cation–anion co-doped tetragonal ZrO2 (P42/nmc) with V on 12.5% of cation sites and N on 6.25% of anion sites, σ = 0, single SQS configuration, Zr28V4O60N4
functional: r2SCAN+rVV10
remark: the tetragonal cell is distorted, and is tetragonal only on average
effective coordination number of V: 4.1
mean bond length at V sites: 1.805 Å
effective coordination number of Zr: 6.3
mean bond length at Zr sites: 2.135 Å
effective coordination number of O: 3.0
mean bond length at O sites: 2.095 Å

monoclinic (P21/c) Hf0.5Zr0.5O2 with Ga on 9.38% of the cation sites and V on 9.38% of the cation sites, stress-free, one quasi-random Hf13Zr13Ga3V3O64 cell
functional: r2SCAN+rVV10
effective coordination number of V: 4.4
mean bond length at V sites: 1.806 Å
effective coordination number of O: 2.9
mean bond length at O sites: 2.052 Å